Relaxed structures from a DFT study of these cases:
- a 2-atom Co cluster on α-cristobalite SiO2(101) with 4.9 Si-H per nm²
- a single Co adatom on α-cristobalite SiO2(101) with 4.9 Si-H per nm²
- a 3-atom Co cluster on α-cristobalite SiO2(101) with 4.9 Si-H per nm²
- a 4-atom Co cluster on α-cristobalite SiO2(101) with 4.9 Si-H per nm²
- a 5-atom Co cluster on α-cristobalite SiO2(101) with 4.9 Si-H per nm²
- a 6-atom Co cluster on α-cristobalite SiO2(101) with 4.9 Si-H per nm²

They can include metastable forms and reference structures, such as a clean host or a free molecule. Learned potentials proposed many of the starting structures, and made any amorphous part.

A slab (Co3H16O56Si32, net moment 5 μB), relaxed in r2SCAN+rVV10 with the first 40 atoms held:
107
Lattice="12.8567 0 0 -2.0524 12.6918 0 0 0 26.7" pbc="T T F"
H 7.08 2.814 2
H 3.353 5.987 2
H -0.375 9.16 2
H 8.755 12.333 2
H 1.73 0.184 2.474
H 10.859 3.357 2.474
H 7.132 6.53 2.474
H 3.405 9.703 2.474
O 5.86 1.102 3.332
O 2.133 4.275 3.332
O 11.262 7.448 3.332
O 7.535 10.621 3.332
Si 6.589 2.542 3.355
Si 2.862 5.715 3.355
Si -0.866 8.888 3.355
Si 8.264 12.061 3.355
Si 2.254 0.294 3.843
O 9.267 0.518 3.774
Si 11.383 3.467 3.843
O 5.539 3.691 3.774
Si 7.656 6.64 3.843
O 1.812 6.864 3.774
Si 3.929 9.813 3.843
O 10.941 10.037 3.774
O 0 2.816 3.898
O 9.129 5.989 3.898
O 5.402 9.162 3.898
O 1.675 12.335 3.898
Si 5.232 0.017 4.345
O 2.383 1.84 4.29
Si 1.505 3.19 4.345
O 11.512 5.013 4.29
Si 10.634 6.363 4.345
O 7.785 8.186 4.29
Si 6.907 9.536 4.345
O 4.058 11.359 4.29
O 7.806 2.578 4.414
O 4.078 5.75 4.414
O 0.351 8.923 4.414
O 9.48 12.096 4.414
Si 9.102 1.718 4.847
Si 5.375 4.889 4.843
Si 1.657 8.07 4.843
Si 10.774 11.241 4.839
O 10.407 2.673 4.862
O 6.68 5.841 4.862
O 2.951 9.029 4.865
O -0.773 12.186 4.866
O 5.267 0.636 5.839
O 1.529 3.812 5.837
O 10.649 6.987 5.839
O 6.966 10.169 5.825
O 8.893 1.125 6.326
O 5.147 4.261 6.306
O 10.539 10.649 6.321
O 1.508 7.506 6.354
Si 4.693 0.371 7.321
O 0.177 2.121 7.313
Si 0.95 3.539 7.317
O 9.326 5.29 7.334
Si 10.072 6.72 7.323
O 5.616 8.495 7.301
Si 6.349 9.938 7.298
O 1.835 11.645 7.276
O 5.351 11.161 7.62
O 3.651 1.54 7.716
O -0.075 4.722 7.716
O 9.039 7.89 7.741
Si 9.455 1.271 7.833
Si 5.736 4.475 7.796
Si -1.743 10.816 7.814
O 10.934 0.617 7.926
O 7.204 3.804 7.893
Si 2.068 7.623 7.86
O -0.273 10.132 7.888
O 5.863 6.031 8.143
O 3.55 7.068 8.085
O 9.604 2.832 8.245
O -1.565 12.364 8.237
Si 12.442 1.019 8.343
Si 8.71 4.178 8.344
O 2.126 9.221 8.324
Si 1.202 10.592 8.309
O 5.843 0.346 8.442
O 2.142 3.552 8.406
O 11.285 6.753 8.396
O 7.541 9.947 8.406
Si 5.125 7.456 8.478
O 8.465 0.511 8.84
Si 3.476 2.724 8.817
O 4.75 3.716 8.826
Si -0.262 5.899 8.815
O 1.034 6.876 8.838
Si 8.844 9.081 8.826
O 10.141 10.052 8.841
Si 5.121 12.195 8.904
H 12.509 1.535 9.718
H 8.751 4.692 9.721
Co 3.564 9.608 9.725
H 1.279 11.108 9.691
H 6.282 7.409 9.847
H 3.306 2.171 10.164
H -0.435 5.353 10.164
H 8.672 8.555 10.185
Co 5.466 8.609 10.352
H 4.964 12.535 10.635
Co 4.949 10.974 10.72

A slab (Co3H16O56Si32, net moment 5 μB), relaxed in r2SCAN+rVV10 with the first 40 atoms held:
107
Lattice="12.8567 0 0 -2.0524 12.6918 0 0 0 26.7" pbc="T T F"
H 7.08 2.814 2
H 3.353 5.987 2
H -0.375 9.16 2
H 8.755 12.333 2
H 1.73 0.184 2.474
H 10.859 3.357 2.474
H 7.132 6.53 2.474
H 3.405 9.703 2.474
O 5.86 1.102 3.332
O 2.133 4.275 3.332
O 11.262 7.448 3.332
O 7.535 10.621 3.332
Si 6.589 2.542 3.355
Si 2.862 5.715 3.355
Si -0.866 8.888 3.355
Si 8.264 12.061 3.355
Si 2.254 0.294 3.843
O 9.267 0.518 3.774
Si 11.383 3.467 3.843
O 5.539 3.691 3.774
Si 7.656 6.64 3.843
O 1.812 6.864 3.774
Si 3.929 9.813 3.843
O 10.941 10.037 3.774
O 0 2.816 3.898
O 9.129 5.989 3.898
O 5.402 9.162 3.898
O 1.675 12.335 3.898
Si 5.232 0.017 4.345
O 2.383 1.84 4.29
Si 1.505 3.19 4.345
O 11.512 5.013 4.29
Si 10.634 6.363 4.345
O 7.785 8.186 4.29
Si 6.907 9.536 4.345
O 4.058 11.359 4.29
O 7.806 2.578 4.414
O 4.078 5.75 4.414
O 0.351 8.923 4.414
O 9.48 12.096 4.414
Si 9.105 1.721 4.841
Si 10.779 11.239 4.844
O 10.408 2.673 4.866
Si 5.373 4.889 4.854
O 6.679 5.844 4.864
Si 1.65 8.069 4.851
O 2.957 9.018 4.859
O -0.775 12.193 4.863
O 5.266 0.66 5.819
O 1.551 3.819 5.831
O 10.668 6.981 5.838
O 6.93 10.154 5.843
O 8.911 1.129 6.335
O 5.166 4.297 6.342
O 1.458 7.512 6.35
O 10.555 10.662 6.331
Si 4.653 0.376 7.275
O 0.236 2.123 7.314
Si 1.013 3.545 7.325
O 9.332 5.289 7.321
Si 10.11 6.707 7.325
Si 6.421 9.854 7.34
O 1.941 11.61 7.328
O 5.69 8.421 7.372
O 3.659 1.572 7.677
O -0.014 4.722 7.737
O 9.084 7.881 7.741
Si 9.542 1.301 7.811
Si 5.75 4.413 7.847
Si 2.054 7.698 7.845
O -0.16 10.177 7.801
Si -1.635 10.804 7.797
O 5.361 11.005 7.785
O 11.002 0.635 7.905
O 7.235 3.769 7.904
O 3.516 7.006 7.918
O 5.962 0.454 8.303
Si 12.517 1.016 8.34
O 9.651 2.847 8.252
Si 8.736 4.184 8.342
O 5.883 5.962 8.296
O 2.22 9.239 8.286
O -1.512 12.356 8.252
O 2.205 3.538 8.404
O 11.308 6.717 8.406
Si 5.028 7.333 8.381
O 7.638 9.939 8.397
Si 1.29 10.58 8.472
O 8.562 0.507 8.838
Si -0.205 5.909 8.827
O 1.058 6.916 8.848
Si 8.948 9.078 8.828
O 10.256 10.026 8.836
Si 5.213 12.264 8.763
Si 3.483 2.652 8.921
O 4.801 3.614 8.877
H 12.566 1.531 9.72
H 8.774 4.698 9.72
H 5.077 7.852 9.756
Co 4.97 0.108 10.072
H 0.749 10.107 10.118
H -0.377 5.361 10.177
H 8.757 8.549 10.182
H 4.836 11.865 10.16
Co 1.133 11.575 10.442
H 3 2.884 10.523
Co 3.258 1.339 10.747

A slab (Co3H16O56Si32, net moment 5 μB), relaxed in r2SCAN+rVV10 with the first 40 atoms held:
107
Lattice="12.8567 0 0 -2.0524 12.6918 0 0 0 26.7" pbc="T T F"
H 7.08 2.814 2
H 3.353 5.987 2
H -0.375 9.16 2
H 8.755 12.333 2
H 1.73 0.184 2.474
H 10.859 3.357 2.474
H 7.132 6.53 2.474
H 3.405 9.703 2.474
O 5.86 1.102 3.332
O 2.133 4.275 3.332
O 11.262 7.448 3.332
O 7.535 10.621 3.332
Si 6.589 2.542 3.355
Si 2.862 5.715 3.355
Si -0.866 8.888 3.355
Si 8.264 12.061 3.355
Si 2.254 0.294 3.843
O 9.267 0.518 3.774
Si 11.383 3.467 3.843
O 5.539 3.691 3.774
Si 7.656 6.64 3.843
O 1.812 6.864 3.774
Si 3.929 9.813 3.843
O 10.941 10.037 3.774
O 0 2.816 3.898
O 9.129 5.989 3.898
O 5.402 9.162 3.898
O 1.675 12.335 3.898
Si 5.232 0.017 4.345
O 2.383 1.84 4.29
Si 1.505 3.19 4.345
O 11.512 5.013 4.29
Si 10.634 6.363 4.345
O 7.785 8.186 4.29
Si 6.907 9.536 4.345
O 4.058 11.359 4.29
O 7.806 2.578 4.414
O 4.078 5.75 4.414
O 0.351 8.923 4.414
O 9.48 12.096 4.414
Si 5.378 4.895 4.841
Si 1.649 8.067 4.848
Si 10.78 11.239 4.846
Si 9.101 1.715 4.854
O 10.407 2.671 4.865
O 6.682 5.848 4.867
O 2.955 9.017 4.866
O -0.774 12.196 4.865
O 5.305 0.643 5.819
O 10.663 6.995 5.833
O 6.897 10.178 5.831
O 1.55 3.789 5.857
O 8.888 1.132 6.343
O 5.179 4.314 6.333
O 1.441 7.48 6.336
O 10.585 10.654 6.334
Si 4.704 0.406 7.282
O 0.136 2.142 7.324
Si 0.947 3.536 7.333
O 9.312 5.334 7.334
Si 10.084 6.755 7.319
Si 6.338 9.992 7.336
O 5.572 8.565 7.403
O 1.913 11.673 7.374
O 3.658 1.616 7.555
O -0.038 4.747 7.733
O 9.06 7.938 7.713
O 5.325 11.194 7.724
Si 9.46 1.303 7.848
Si 5.773 4.514 7.821
Si 2.038 7.662 7.828
Si -1.647 10.836 7.817
O 3.502 6.98 7.919
O -0.161 10.224 7.883
O 10.921 0.616 7.951
O 7.225 3.83 7.957
O 9.643 2.871 8.221
O 5.913 6.07 8.23
O 2.204 9.209 8.249
O -1.548 12.397 8.238
O 5.923 0.59 8.353
Si 12.433 1.023 8.358
Si 8.75 4.212 8.358
O 11.289 6.764 8.399
Si 4.999 7.406 8.373
O 7.589 10.01 8.365
O 2.121 3.49 8.471
Si 1.337 10.572 8.455
Si 3.514 2.717 8.724
O 4.748 3.75 8.824
Si -0.245 5.931 8.826
Si 8.888 9.14 8.796
O 10.218 10.064 8.836
O 8.462 0.606 8.9
O 1.042 6.91 8.855
Si 5.131 12.281 8.95
H 12.5 1.543 9.732
H 8.822 4.713 9.739
H 5.029 7.86 9.772
H 0.715 10.536 10.026
H 3.534 1.982 10.051
H 8.68 8.596 10.143
Co 4.954 0.634 10.229
H -0.43 5.378 10.171
H 5.722 11.23 10.224
Co 1.963 11.36 10.487
Co 4.322 11.623 10.832

A slab (Co3H16O56Si32, net moment 7 μB), relaxed in r2SCAN+rVV10 with the first 40 atoms held:
107
Lattice="12.8567 0 0 -2.0524 12.6918 0 0 0 26.7" pbc="T T F"
H 7.08 2.814 2
H 3.353 5.987 2
H -0.375 9.16 2
H 8.755 12.333 2
H 1.73 0.184 2.474
H 10.859 3.357 2.474
H 7.132 6.53 2.474
H 3.405 9.703 2.474
O 5.86 1.102 3.332
O 2.133 4.275 3.332
O 11.262 7.448 3.332
O 7.535 10.621 3.332
Si 6.589 2.542 3.355
Si 2.862 5.715 3.355
Si -0.866 8.888 3.355
Si 8.264 12.061 3.355
Si 2.254 0.294 3.843
O 9.267 0.518 3.774
Si 11.383 3.467 3.843
O 5.539 3.691 3.774
Si 7.656 6.64 3.843
O 1.812 6.864 3.774
Si 3.929 9.813 3.843
O 10.941 10.037 3.774
O 0 2.816 3.898
O 9.129 5.989 3.898
O 5.402 9.162 3.898
O 1.675 12.335 3.898
Si 5.232 0.017 4.345
O 2.383 1.84 4.29
Si 1.505 3.19 4.345
O 11.512 5.013 4.29
Si 10.634 6.363 4.345
O 7.785 8.186 4.29
Si 6.907 9.536 4.345
O 4.058 11.359 4.29
O 7.806 2.578 4.414
O 4.078 5.75 4.414
O 0.351 8.923 4.414
O 9.48 12.096 4.414
Si 9.106 1.724 4.837
Si 5.376 4.893 4.846
Si 1.649 8.065 4.845
Si 10.778 11.239 4.846
O 10.408 2.677 4.863
O 6.679 5.846 4.864
O 2.955 9.017 4.864
O -0.775 12.192 4.863
O 1.52 3.815 5.836
O 10.634 7.002 5.832
O 7.003 10.125 5.847
O 5.265 0.605 5.859
O 8.903 1.131 6.316
O 5.162 4.303 6.33
O 1.435 7.476 6.329
O 10.567 10.653 6.332
Si 4.661 0.344 7.336
O 0.139 2.154 7.323
Si 0.925 3.567 7.316
O 9.233 5.369 7.329
Si 10.023 6.78 7.308
O 5.529 8.479 7.282
Si 6.302 9.89 7.271
O 1.769 11.653 7.312
O 5.286 11.119 7.52
O 3.681 1.563 7.732
O -0.095 4.757 7.704
O 9.005 7.987 7.68
Si 9.47 1.339 7.812
Si 5.734 4.483 7.831
Si 1.995 7.655 7.835
Si -1.744 10.836 7.841
O 10.916 0.646 7.961
O 7.193 3.806 7.952
O 3.455 6.978 7.964
O -0.298 10.135 7.997
O 9.624 2.9 8.2
O 5.882 6.044 8.228
O 2.14 9.214 8.236
O -1.575 12.394 8.235
Si 4.975 7.378 8.347
Si 12.436 1.044 8.365
O 2.12 3.561 8.404
Si 8.705 4.227 8.351
O 11.218 6.773 8.398
Si 1.226 10.546 8.367
O 5.82 0.267 8.473
O 7.404 9.923 8.496
Si 5.175 12.195 8.745
O 8.41 0.61 8.786
Si 3.455 2.742 8.825
O 4.722 3.748 8.847
Si -0.31 5.932 8.807
O 0.972 6.919 8.839
O 10.054 10.131 8.834
Si 8.81 9.105 8.852
H 12.514 1.561 9.738
H 8.784 4.719 9.733
H 5.074 7.929 9.707
H 1.32 11.068 9.737
H -0.493 5.369 10.147
H 3.281 2.189 10.171
H 8.675 8.466 10.158
H 5.019 11.589 10.195
Co 6.517 10.903 10.287
Co 8.091 11.381 11.783
Co 6.398 9.877 12.269

A slab (Co3H16O56Si32, net moment 5 μB), relaxed in r2SCAN+rVV10 with the first 40 atoms held:
107
Lattice="12.8567 0 0 -2.0524 12.6918 0 0 0 26.7" pbc="T T F"
H 7.08 2.814 2
H 3.353 5.987 2
H -0.375 9.16 2
H 8.755 12.333 2
H 1.73 0.184 2.474
H 10.859 3.357 2.474
H 7.132 6.53 2.474
H 3.405 9.703 2.474
O 5.86 1.102 3.332
O 2.133 4.275 3.332
O 11.262 7.448 3.332
O 7.535 10.621 3.332
Si 6.589 2.542 3.355
Si 2.862 5.715 3.355
Si -0.866 8.888 3.355
Si 8.264 12.061 3.355
Si 2.254 0.294 3.843
O 9.267 0.518 3.774
Si 11.383 3.467 3.843
O 5.539 3.691 3.774
Si 7.656 6.64 3.843
O 1.812 6.864 3.774
Si 3.929 9.813 3.843
O 10.941 10.037 3.774
O 0 2.816 3.898
O 9.129 5.989 3.898
O 5.402 9.162 3.898
O 1.675 12.335 3.898
Si 5.232 0.017 4.345
O 2.383 1.84 4.29
Si 1.505 3.19 4.345
O 11.512 5.013 4.29
Si 10.634 6.363 4.345
O 7.785 8.186 4.29
Si 6.907 9.536 4.345
O 4.058 11.359 4.29
O 7.806 2.578 4.414
O 4.078 5.75 4.414
O 0.351 8.923 4.414
O 9.48 12.096 4.414
Si 5.378 4.896 4.839
Si 1.649 8.068 4.847
Si 10.78 11.24 4.845
Si 9.101 1.715 4.853
O 10.406 2.671 4.863
O 6.681 5.849 4.865
O 2.955 9.017 4.864
O -0.775 12.195 4.862
O 5.307 0.644 5.816
O 10.663 6.993 5.833
O 6.893 10.176 5.831
O 1.55 3.783 5.859
O 8.888 1.133 6.342
O 5.18 4.315 6.331
O 1.442 7.487 6.338
O 10.585 10.655 6.333
Si 4.704 0.401 7.276
O 0.14 2.133 7.326
Si 0.95 3.526 7.336
O 9.316 5.327 7.331
Si 10.086 6.748 7.319
Si 6.34 9.989 7.338
O 5.578 8.559 7.41
O 1.92 11.665 7.363
O 3.653 1.607 7.547
O -0.035 4.735 7.739
O 9.061 7.928 7.716
O 5.325 11.186 7.731
Si 9.458 1.299 7.848
Si 5.774 4.51 7.818
Si 2.037 7.661 7.831
Si -1.647 10.831 7.815
O 10.919 0.613 7.95
O 3.502 6.983 7.917
O -0.159 10.222 7.875
O 7.226 3.829 7.953
O 9.641 2.866 8.224
O 5.909 6.063 8.233
O -1.552 12.389 8.244
O 5.92 0.589 8.347
O 2.199 9.206 8.265
Si 12.43 1.016 8.359
Si 8.751 4.208 8.356
O 11.292 6.755 8.397
Si 4.999 7.402 8.375
O 7.597 10.007 8.361
Si 1.337 10.575 8.449
O 2.125 3.476 8.474
Si 3.519 2.704 8.72
O 4.751 3.739 8.818
Si -0.243 5.923 8.826
Si 8.891 9.133 8.795
O 10.224 10.051 8.832
O 8.459 0.603 8.899
O 1.043 6.902 8.852
Si 5.126 12.279 8.952
H 12.494 1.538 9.734
H 8.821 4.712 9.736
H 5.026 7.854 9.776
H 3.553 1.963 10.049
H 0.695 10.591 10.022
H 8.679 8.593 10.143
Co 4.967 0.653 10.218
H -0.429 5.374 10.173
H 5.722 11.217 10.241
Co 1.958 11.391 10.473
Co 4.322 11.62 10.828

A slab (Co3H16O56Si32, net moment 7 μB), relaxed in r2SCAN+rVV10 with the first 40 atoms held:
107
Lattice="12.8567 0 0 -2.0524 12.6918 0 0 0 26.7" pbc="T T F"
H 7.08 2.814 2
H 3.353 5.987 2
H -0.375 9.16 2
H 8.755 12.333 2
H 1.73 0.184 2.474
H 10.859 3.357 2.474
H 7.132 6.53 2.474
H 3.405 9.703 2.474
O 5.86 1.102 3.332
O 2.133 4.275 3.332
O 11.262 7.448 3.332
O 7.535 10.621 3.332
Si 6.589 2.542 3.355
Si 2.862 5.715 3.355
Si -0.866 8.888 3.355
Si 8.264 12.061 3.355
Si 2.254 0.294 3.843
O 9.267 0.518 3.774
Si 11.383 3.467 3.843
O 5.539 3.691 3.774
Si 7.656 6.64 3.843
O 1.812 6.864 3.774
Si 3.929 9.813 3.843
O 10.941 10.037 3.774
O 0 2.816 3.898
O 9.129 5.989 3.898
O 5.402 9.162 3.898
O 1.675 12.335 3.898
Si 5.232 0.017 4.345
O 2.383 1.84 4.29
Si 1.505 3.19 4.345
O 11.512 5.013 4.29
Si 10.634 6.363 4.345
O 7.785 8.186 4.29
Si 6.907 9.536 4.345
O 4.058 11.359 4.29
O 7.806 2.578 4.414
O 4.078 5.75 4.414
O 0.351 8.923 4.414
O 9.48 12.096 4.414
Si 9.106 1.724 4.837
Si 5.375 4.892 4.846
Si 1.648 8.065 4.846
Si 10.778 11.238 4.846
O 10.408 2.677 4.864
O 6.679 5.846 4.865
O 2.955 9.017 4.864
O -0.775 12.192 4.863
O 1.519 3.815 5.837
O 10.634 7.002 5.832
O 7.002 10.124 5.847
O 5.264 0.605 5.859
O 8.904 1.13 6.316
O 5.162 4.302 6.33
O 1.434 7.475 6.33
O 10.567 10.652 6.332
Si 4.658 0.344 7.336
O 0.136 2.154 7.322
Si 0.923 3.567 7.316
O 9.231 5.37 7.326
Si 10.023 6.781 7.308
O 5.525 8.482 7.282
Si 6.301 9.892 7.271
O 1.764 11.654 7.309
O 5.286 11.124 7.518
O 3.679 1.564 7.73
O -0.097 4.759 7.703
O 9.004 7.988 7.679
Si 9.468 1.34 7.813
Si 5.733 4.483 7.832
Si 1.994 7.655 7.835
Si -1.745 10.837 7.842
O 10.914 0.645 7.964
O 7.193 3.807 7.952
O 3.454 6.977 7.962
O -0.299 10.135 7.998
O 9.625 2.902 8.197
O 5.883 6.046 8.225
O 2.14 9.215 8.233
O -1.575 12.396 8.233
Si 8.705 4.228 8.35
Si 4.974 7.379 8.346
Si 12.434 1.044 8.365
O 2.118 3.56 8.405
O 11.216 6.773 8.399
Si 1.226 10.546 8.366
O 5.816 0.265 8.475
O 7.402 9.922 8.497
Si 5.173 12.197 8.748
O 8.404 0.616 8.787
Si 3.453 2.742 8.826
O 4.72 3.749 8.847
Si -0.312 5.932 8.808
O 0.971 6.919 8.84
O 10.051 10.133 8.835
Si 8.809 9.105 8.852
H 12.515 1.562 9.738
H 8.785 4.721 9.732
H 5.072 7.93 9.707
H 1.321 11.069 9.736
H -0.494 5.367 10.148
H 3.28 2.188 10.172
H 8.673 8.468 10.159
H 5.013 11.595 10.204
Co 6.502 10.891 10.293
Co 8.037 11.389 11.82
Co 6.355 9.862 12.273

A slab (Co3H16O56Si32, net moment 5 μB), relaxed in r2SCAN+rVV10 with the first 40 atoms held:
107
Lattice="12.8567 0 0 -2.0524 12.6918 0 0 0 26.7" pbc="T T F"
H 7.08 2.814 2
H 3.353 5.987 2
H -0.375 9.16 2
H 8.755 12.333 2
H 1.73 0.184 2.474
H 10.859 3.357 2.474
H 7.132 6.53 2.474
H 3.405 9.703 2.474
O 5.86 1.102 3.332
O 2.133 4.275 3.332
O 11.262 7.448 3.332
O 7.535 10.621 3.332
Si 6.589 2.542 3.355
Si 2.862 5.715 3.355
Si -0.866 8.888 3.355
Si 8.264 12.061 3.355
Si 2.254 0.294 3.843
O 9.267 0.518 3.774
Si 11.383 3.467 3.843
O 5.539 3.691 3.774
Si 7.656 6.64 3.843
O 1.812 6.864 3.774
Si 3.929 9.813 3.843
O 10.941 10.037 3.774
O 0 2.816 3.898
O 9.129 5.989 3.898
O 5.402 9.162 3.898
O 1.675 12.335 3.898
Si 5.232 0.017 4.345
O 2.383 1.84 4.29
Si 1.505 3.19 4.345
O 11.512 5.013 4.29
Si 10.634 6.363 4.345
O 7.785 8.186 4.29
Si 6.907 9.536 4.345
O 4.058 11.359 4.29
O 7.806 2.578 4.414
O 4.078 5.75 4.414
O 0.351 8.923 4.414
O 9.48 12.096 4.414
Si 9.105 1.722 4.841
Si 1.65 8.066 4.845
O 10.409 2.675 4.866
Si 5.376 4.896 4.851
O 6.684 5.844 4.864
O 2.953 9.022 4.864
Si 10.775 11.234 4.856
O -0.776 12.189 4.863
O 1.531 3.817 5.835
O 10.623 7.002 5.833
O 6.994 10.174 5.805
O 5.278 0.6 5.866
O 8.9 1.142 6.332
O 1.451 7.486 6.334
O 10.557 10.652 6.346
O 5.169 4.34 6.351
Si 6.359 9.938 7.247
Si 4.674 0.347 7.344
O 0.172 2.155 7.332
Si 0.949 3.573 7.319
Si 10.07 6.824 7.342
O 1.775 11.666 7.326
O 9.309 5.391 7.417
O 5.663 8.498 7.367
O 5.289 11.138 7.474
O 3.717 1.579 7.745
O -0.072 4.758 7.715
O 9.061 8.024 7.739
Si 9.479 1.33 7.826
Si 5.753 4.529 7.849
Si 2.077 7.671 7.815
O 7.214 3.843 7.94
O 3.571 7.081 7.871
Si -1.748 10.817 7.859
O 10.936 0.66 7.966
O -0.288 10.129 7.974
O 9.606 2.884 8.247
O 2.158 9.23 8.245
O -1.561 12.385 8.233
O 5.917 6.069 8.298
O 7.56 10.164 8.328
Si 12.463 1.039 8.361
O 2.151 3.575 8.401
Si 8.72 4.239 8.384
O 11.322 6.838 8.374
Si 1.225 10.546 8.365
O 5.836 0.26 8.496
Si 5.055 7.443 8.483
Si 5.188 12.18 8.704
O 8.454 0.546 8.816
Si 3.486 2.763 8.831
Si -0.236 5.963 8.795
O 1.097 6.882 8.833
O 4.753 3.766 8.864
Si 8.791 9.131 8.946
O 10.101 10.122 8.908
H 12.539 1.55 9.739
H 1.3 11.069 9.739
H 8.767 4.692 9.784
H -0.442 5.42 10.144
H 4.284 7.279 10.069
Co 6.415 10.191 10.073
H 5.178 11.429 10.066
H 3.304 2.21 10.178
Co 5.318 8.264 10.568
Co 7.679 8.388 10.793
H 6.276 9.244 11.579

A slab (Co3H16O56Si32, net moment 5 μB), relaxed in r2SCAN+rVV10 with the first 40 atoms held:
107
Lattice="12.8567 0 0 -2.0524 12.6918 0 0 0 26.7" pbc="T T F"
H 7.08 2.814 2
H 3.353 5.987 2
H -0.375 9.16 2
H 8.755 12.333 2
H 1.73 0.184 2.474
H 10.859 3.357 2.474
H 7.132 6.53 2.474
H 3.405 9.703 2.474
O 5.86 1.102 3.332
O 2.133 4.275 3.332
O 11.262 7.448 3.332
O 7.535 10.621 3.332
Si 6.589 2.542 3.355
Si 2.862 5.715 3.355
Si -0.866 8.888 3.355
Si 8.264 12.061 3.355
Si 2.254 0.294 3.843
O 9.267 0.518 3.774
Si 11.383 3.467 3.843
O 5.539 3.691 3.774
Si 7.656 6.64 3.843
O 1.812 6.864 3.774
Si 3.929 9.813 3.843
O 10.941 10.037 3.774
O 0 2.816 3.898
O 9.129 5.989 3.898
O 5.402 9.162 3.898
O 1.675 12.335 3.898
Si 5.232 0.017 4.345
O 2.383 1.84 4.29
Si 1.505 3.19 4.345
O 11.512 5.013 4.29
Si 10.634 6.363 4.345
O 7.785 8.186 4.29
Si 6.907 9.536 4.345
O 4.058 11.359 4.29
O 7.806 2.578 4.414
O 4.078 5.75 4.414
O 0.351 8.923 4.414
O 9.48 12.096 4.414
Si 5.375 4.893 4.847
Si 10.768 11.228 4.823
Si 9.113 1.719 4.858
O 10.404 2.687 4.86
O 6.68 5.846 4.865
Si 1.649 8.071 4.857
O 2.96 9.017 4.862
O -0.779 12.173 4.856
O 5.261 0.659 5.829
O 1.54 3.836 5.825
O 10.663 6.996 5.836
O 6.933 10.177 5.831
O 10.499 10.483 6.235
O 5.164 4.32 6.342
O 9.023 1.136 6.366
O 1.453 7.554 6.373
Si 4.681 0.442 7.319
Si 0.934 3.645 7.305
Si 10.089 6.818 7.327
Si 6.389 10.008 7.336
O 0.114 2.264 7.361
O 9.238 5.45 7.388
O 1.872 11.719 7.379
O 5.645 8.583 7.451
Si -1.629 10.85 7.617
O -1.574 12.456 7.647
O 3.65 1.638 7.683
O -0.056 4.87 7.653
O 9.13 8.069 7.704
O -0.188 10.155 7.702
O 5.38 11.206 7.71
Si 5.733 4.524 7.841
Si 9.55 1.392 7.885
Si 2.009 7.779 7.881
O 7.2 3.864 7.965
O 3.487 7.13 7.978
O 11 0.757 8.205
O 9.645 2.976 8.198
O 5.867 6.085 8.234
O 5.889 0.521 8.395
Si 12.598 1.036 8.365
O 2.13 3.66 8.398
Si 8.709 4.28 8.376
O 11.274 6.831 8.426
Si 5.008 7.447 8.415
O 2.107 9.312 8.367
O 7.633 10.097 8.383
Si 1.2 10.681 8.458
Si 3.442 2.799 8.792
Si -0.248 5.989 8.81
Si 8.933 9.239 8.794
O 10.26 10.235 8.833
Si 5.16 12.379 8.817
O 8.485 0.682 8.871
O 4.729 3.776 8.865
O 1.024 6.976 8.884
H -0.089 1.902 9.781
H 8.771 4.746 9.77
H 5.09 7.887 9.816
H 2.021 11.159 9.926
H 3.217 2.195 10.127
H -0.432 5.372 10.129
H 8.799 8.725 10.162
H 4.976 11.804 10.155
Co 0.882 0.748 10.323
Co -1.513 11.24 10.285
Co 0.636 11.796 10.308
